Simulation summary

trigonal ordered Cs0.5Na0.5TlBeF4 (P3m1, #156) / HSE06 / formation energy: -2.79 eV per atom
triclinic (SCl3)(BF4) (P-1, #2) / r2SCAN+D4 / formation energy: -1.76 eV per atom
hexagonal K3Se2 (P-6, #174) / HSE06 / formation energy: -1.11 eV per atom
Lu2Ni12Si5 (R-3m) / r2SCAN / formation energy: -0.46 eV per atom
trigonal NaFe2O3 (P-3m1, #164) / r2SCAN+rVV10 / formation energy: -1.64 eV per atom
Li4CoTiO6 (C2/m) / r2SCAN+U / formation energy: -2.27 eV per atom
monoclinic Sr2Ge3O8 (C2/m, #12) / HSE06 / formation energy: -2.17 eV per atom
Re2Si (I4/mmm) / PBE / formation energy: -0.21 eV per atom
monoclinic FePO4 (C2, #5) / r2SCAN+U / formation energy: -2.16 eV per atom; vs experimental value: FePO4 (phase not stated): formation enthalpy = -299.6 kcal/mol (298 K)
monoclinic SrV8O20 (P2, #3) / r2SCAN+U / formation energy: -2.44 eV per atom
triclinic KNaCrN2 (P-1, #2) / r2SCAN / formation energy: -0.46 eV per atom
trigonal Sc2O2Se (P-3m1, #164) / r2SCAN / formation energy: -3.22 eV per atom
triclinic KCu2Mo2Cl9 (P1, #1) / r2SCAN / formation energy: -1.14 eV per atom
rhombohedral LiLa2NiO6 (R-3, #148) / PBEsol / formation energy: -2.33 eV per atom
monoclinic Bi2ReO6F (Cc, #9) / r2SCAN+rVV10 / formation energy: -1.70 eV per atom
K2MgP2 (P-421m) / r2SCAN+rVV10 / formation energy: -0.51 eV per atom